First-principles data

We ran LDA (rigid bands) on a 1.2% tensile-strained F/Si₂Ge₁/H slab at a sheet electron concentration of 15×10¹² cm⁻² and found that its Stark-effect gap shift ΔEg is -62 meV.